Computed values

[ωB97X-D3(BJ)] gaseous GaH3(SMe2)⁺, doublet, in loosely held pieces, cation of: (dimethyl sulfide)trihydridogallium (remark: DFT may falsely share the charge between the ion's pieces): shortest Ga-H distance = 1.550 Å, Ga-S distance = 3.524 Å
[PBE0-D3(BJ)//ωB97X-D3(BJ)] gas-phase reaction Si(CH3)3(N(CH3)2) + HOSiH2OSiH2OH → Si(CH3)3(OSiH2OSiH2OH) + HN(CH3)2, second reactant: a molecular model of a pair of neighbouring silanols; surface modeled: silica (remark: not checked against measurements): reaction enthalpy at 298 K = -71.1 kJ/mol
[RPBE//r²SCAN+rVV10] clean InP(110), reaction Al (adatom) + In (top layer) → Al (top layer) + In (adatom) (incorporation of an adatom), 1.47 nm² cell (remark: not checked against measurements): incorporation energy (negative if favourable) = -1.13 eV
[HSE06//r²SCAN+rVV10] initially clean m-HfO2(001) with 2.8 HBr/nm² adsorbed (rearranged structure), removal of one surface atom as H2O(g), periodic surface cell, 1.05 nm² in area (remark: not checked against measurements; an upper bound): removal energy (at the easiest site found, with any ligands taken from the surface) = 1.59 eV
[r²SCAN on r²SCAN+rVV10 geometries] isolated slab of 4 cation layers cleaved from bulk α-Al2O3 (corundum, R-3c) along the (0001) plane, indices in the a, b, c = 4.8, 4.8, 13.0 Å setting, adsorbate-free (remark: not checked against measurements): surface energy (mean of both faces) = 1.92 J/m2, energy relative to the bulk α (corundum, R-3c) phase = 586.0 meV per cation, magnitude of the difference between its faces' vacuum levels = 0.00 eV
[RPBE on rescaled r²SCAN geometries] Ir [Fm-3m, No. 225], freestanding 0.96-nm-thick (100)-oriented thin film, 5-layer slab at 300 K, current in the [011] direction (remark: not checked against measurements): ballistic conductance per width = 20.8 G₀/nm, ballistic conductance per cross-sectional area = 1.66 ×10¹⁵ S/m², ratio to the bulk's ballistic conductance per area = 0.834, ratio to the bulk's conductivity (at the same constant relaxation time) = 0.706
[RPBE on rescaled r²SCAN geometries] ScAl [Pm-3m, No. 221], hydrogen diffusing interstitially (remark: not checked against measurements): migration barrier for diffusion in three dimensions (without zero-point energy) = 0.21 eV, migration barrier for diffusion in three dimensions (with zero-point energy from r2SCAN) = 0.24 eV
[r²SCAN] TaSi2 [P6222, No. 180], off-center Si on the Ta site: relaxation volume (243-site supercell) = 1.2 Å³, distance from the defect atom to the nearest Si atom = 2.38 Å, displacement of the Si defect atom from the center of its site = 0.71 Å, Bader charge of the Si defect atom = -0.11 e
[PBEsol + Boltzmann transport with a constant relaxation time] delta′-Al3Li [Pm-3m, No. 221], at the r2SCAN equilibrium geometry (remark: the same calculation in r2SCAN missed its lab check on Hall coefficients for a constant mean free path; the mean Hall coefficient's sign depends on the scattering that is assumed): ordinary weak-field Hall coefficient at 295 K (negative if electron-like) = 0.235 ×10⁻¹⁰ m³/C
[ωB97M-V//r²SCAN+rVV10] 5-coordinate surface site on α-AlF3(01-12), reaction Al(HCOO)* + 2 F* → Al vacancy + AlF2(HCOO)(g) at a top Al atom (originally bonded to 5 F), periodic surface cell, 1.92 nm² in area (remark: not checked against measurements): desorption energy of the etch product = 6.26 eV
[r²SCAN-D4/SMD//B3LYP-D4] reaction of aqueous OH⁻ with Si(OSiH3)3-H (a cluster model of the native oxide on silicon) that breaks the Si-H bond, with 3 extra explicit water molecules and 1 M etchant, via an associative route (remark: this method missed its lab check): Gibbs energy of the product complex relative to the separated reactants (25 °C) = -112.0 kJ/mol
[r²SCAN on r²SCAN+rVV10 geometries] dried amorphous SiO2, with strained, exposed Si and 1.4 free OH per nm², C atom (in C3H7Cl2Si; bonded to 3 H and C) of reacted Si(nPr)Cl3 (split into C3H7Cl2Si (on O) and Cl (on Si)), coverage 0.69 per nm² (remark: one small patch, and a learned potential made the glass; the surface is metastable, as it has a lower form; other products may be lower): Bader charge of C (ground state) = -0.07 e, Bader charge of C (with the core hole, counting its charge) = -1.07 e, adsorbate's gain of Bader electrons with the core hole (which overstates the charge transfer) = 0.07
[HSE06 on r²SCAN geometries] amorphous InGaZnO4, In atom (neighbours O at 2.13, 2.14, 2.19, 2.27, 2.30 and 2.34 Å; nearest metal Zn at 3.09 Å; 4.17 Å from the defect) at interstitial H (charge 0; as H on metal; nearest metals Zn at 1.6 Å, In at 2.0 Å, Zn at 2.5 Å, Zn at 2.7 Å and Ga at 3.0 Å) (remark: a learned potential made the glass; the structure isn't a minimum in HSE06; this method's Ga and In couplings were 30 to 70% too small in two measured radicals; the isotropic part lacks core polarization; this form is never the stable one in HSE06): isotropic ¹¹⁵In hyperfine coupling = -23.6 MHz, principal ¹¹⁵In hyperfine value (smallest in size) = -22.3 MHz, principal ¹¹⁵In hyperfine value (middle in size) = -23.6 MHz, principal ¹¹⁵In hyperfine value (largest in size) = -24.9 MHz
[rev-vdW-DF2] adsorbate reaction BCl* + H* ⟶ HCl* + B* on the (0001) surface of ruthenium (remark: this method missed its lab check; only an estimate, as no saddle converged): activation barrier from the separately adsorbed reactants = 2.01 eV
[transition-state theory with Eckart tunneling on r²SCAN-D4//ωB97X-D3(BJ)] gas-phase protolysis Cu(iPr-amd) + N2H4 → Cu(NH2NH) + HiPr-amd, HiPr-amd: N,N'-diisopropylacetamidine, iPr-amd: N,N'-diisopropylacetamidinate (remark: the same calculation in ωB97M-V missed its lab check on rates; in ωB97M-V at 300 °C it's limited by the products' separation, so only an upper bound; overstated, as the saddle lies below the reactants; the pair may be trapped as a complex): log10 of the rate constant in cm³ molecule⁻¹ s⁻¹ (100 °C, high-pressure limit) = -16.3, log10 of the rate constant in cm³ molecule⁻¹ s⁻¹ (200 °C, high-pressure limit) = -14.5, log10 of the rate constant in cm³ molecule⁻¹ s⁻¹ (300 °C, high-pressure limit) = -13.4, log10 of the rate constant in cm³ molecule⁻¹ s⁻¹ (400 °C, high-pressure limit) = -12.5
[HSE06 ΔSCF on r²SCAN geometries] Si, tungsten in an interstitial position (W_i), charge 0, atom: Si with 4 Si at 2.33 to 2.40 Å and 1 W at 2.43 Å, 2.4 Å from the defect (remark: such values missed their lab check; one k-point can split like atoms by about 0.3 eV; the frozen core may make Si's shifts 10 to 20% too large): core-level Si 2p binding-energy shift (relative to the perfect crystal) = 0.33 eV